When LaNi2Ru3 in P6/mmm, #191 is calculated with r2SCAN meta-GGA, the density is 9.69 g/cm³, the energy above competing phases is 122 meV/atom, the cohesive energy is 5.38 eV/atom and the states at Fermi level is 1.09 per eV per atom.